Simulation summary

ordered Rb0.5K0.5Ag4Te1.5Se1.5 in Pmm2, no. 25
functional: r²SCAN
remark: doubtful: it includes the strain energy of another functional's geometry
formation energy referenced to the Pmm2 phases of K2Ag8Te3Se3 and Rb2Ag8Te3Se3: 1.433 meV atom⁻¹